ordered Cd0.2Hg0.6Zn0.2Te (100) (Imm2, No. 44), film thickness 9.1 Å | HSE06 hybrid DFT | conduction band minimum below the vacuum level 3.98 eV
Sb2STe2 (R-3m, No. 166), 2D sheet, 1-layer-thick film | TM | conduction band minimum below the vacuum level 4.14 eV
Rb2AgRhCl6, (10-10) film, about 12 Å thick (on the ordered crystal's own axes), with Na for the outermost Rb | GGA-PBEsol | conduction band minimum below the vacuum level 4.24 eV
Ge5Si (100) (P21/m, No. 11), hydrogen-terminated film, 13.8 Å thick | optB88-vdW | conduction band minimum below the vacuum level 3.43 eV
ScYRb2S4, slab model of the (11-20) surface, thickness of about 8 Å, with substitution of the outermost Rb by Cs | MS0 | conduction band minimum below the vacuum level 1.70 eV
ScGe2Sb3Te8 (Cm), sheet, 1 layer | HSE06 hybrid DFT (remark: doubtful) | conduction band minimum below the vacuum level 4.42 eV
VNbO5 (100) (P4/nmm, No. 129), film thickness 6.8 Å | GGA-PBEsol | conduction band minimum below the vacuum level 5.22 eV
Ba2GeO2S2 (010) (P21/m, No. 11), film thickness 12.2 Å | GGA-PBEsol | conduction band minimum below the vacuum level 2.74 eV
BiAlS2 (11-20) (R-3m, No. 166), film thickness 7.0 Å | rev-vdW-DF2 | conduction band minimum below the vacuum level 4.43 eV
Ga5InTe4S2 (Cm, No. 8), 2D sheet, 1-layer-thick film | HISS (remark: doubtful) | conduction band minimum below the vacuum level 3.49 eV
W2S3Te (C2/m), sheet, 1 layer | HSE06+D3(BJ) (remark: doubtful) | conduction band minimum below the vacuum level 4.15 eV
ordered GaP0.5Sb0.5 (110) (I-42d, No. 122), film thickness 4.1 Å | r2SCAN meta-GGA | conduction band minimum below the vacuum level 3.68 eV
LiNbO2 (R3m), (11-20) surface, 10.1 Å film | TASK | conduction band minimum below the vacuum level 1.61 eV
CdI2-type CaI2 (P-3m1), sheet, 4 layers | HSE06+D3 | conduction band minimum below the vacuum level 2.44 eV
MoYN3 (110) (P21/m, No. 11), film thickness 6.0 Å | mBEEF | conduction band minimum below the vacuum level 3.88 eV
Ga4NPAs2 (100) (I-42m, No. 121), film thickness 10.6 Å | GGA-PBEsol | conduction band minimum below the vacuum level 4.51 eV
MoTe2, Al_Mo defect in a sheet, 1-in-12 replacement | r2SCAN+D3(BJ)-ATM | conduction band minimum below the vacuum level 4.78 eV
ordered Sb2Se1.5Te1.5, V_Te× defect (site 1 of 3) in a sheet, 20-atom host supercell | PBE0@PBE (remark: doubtful) | conduction band minimum below the vacuum level 4.16 eV
Al2GeO5 (001) (Cmcm, No. 63), film thickness 9.4 Å | HSE06 hybrid DFT | conduction band minimum below the vacuum level 3.42 eV
Cu2HfSe2Te (C2/m), (110) surface, 11.5 Å film | vdW-DF2 | conduction band minimum below the vacuum level 4.68 eV
Ca2MnI6, sheet | HSE06 hybrid DFT | conduction band minimum below the vacuum level 2.77 eV
SbS2, 2D sheet | DFT-LDA | conduction band minimum below the vacuum level 3.69 eV
BaO (10-10) (P63/mmc, No. 194), film thickness 3.9 Å | r2SCAN meta-GGA | conduction band minimum below the vacuum level 0.81 eV [experiment: BaO (Fm-3m): electron affinity = 1 eV]
ordered In0.2Al0.8P0.6Sb0.4 (11-20) (R3m, No. 160), film thickness 6.2 Å | SOGGA | conduction band minimum below the vacuum level 4.91 eV